{"compound": "a single Ru adatom on Cu(111) with Bi in a quarter of its top layer", "method": "r2SCAN+rVV10", "remark": "functionals disagree on its spin; the added element's arrangement is assumed", "distance to the closest Cu atom at the transition state for the easiest surface hop [Å]": 2.31, "z_TS − z_top(clean) for the lowest-barrier hop [Å]": 0.87, "Bader charge at the saddle point of the lowest-barrier hop [e]": -0.05, "abs(m_s) of the adatom from Hirshfeld partitioning, saddle point of the lowest-barrier hop [μB]": 1.98}